Simulation summary

compound & symmetry & theory & cell volume per atom [Å3/atom] \\
\hline
ScMgPt$_{2}$Ga$_{2}$ & P-3m1 & r2SCAN & 16.7 \\
Ca$_{2}$Pt$_{6}$GeAs & Pmmn & r2SCAN & 19.6 \\
La$_{2}$AuZn$_{3}$Al$_{4}$ & P-4m2 & r2SCAN & 20.1 \\
CaAlB14 & Imma & r2SCAN & 8.0 \\
Ba4Au5Ge3 & Cm & r2SCAN & 27.4 \\
BiAsS$_{3}$ & Pnma & r2SCAN+rVV10 & 24.8 \\
Ca$_{2}$PaN$_{3}$ & Immm & r2SCAN & 15.2 \\
RbK5Te3 & C2/c, No. 15 & r2SCAN+rVV10 & 45.7 \\
Cs$_{2}$Ge$_{4}$O$_{7}$ & P-3m1 & r2SCAN & 18.8 \\
RhHf2N2 & I4/mmm & r2SCAN & 12.3 \\
CuScTe$_{2}$ & P3m1 & r2SCAN+rVV10 & 25.6 \\
Mg4AgIn7 & C2/m & r2SCAN & 22.9 \\
Ba$_{2}$Cu$_{2}$Cm$_{2}$Ti$_{2}$O$_{11}$ & P4/mmm & r2SCAN & 12.7 \\
Pt$_{2}$CuGa & Cmmm & r2SCAN & 14.0 \\
Bi$_{2}$MnPdO$_{6}$ & R3 & r2SCAN+U & 12.9 \\
CaMnFeAs$_{2}$ & I-4m2 & r2SCAN & 19.4 \\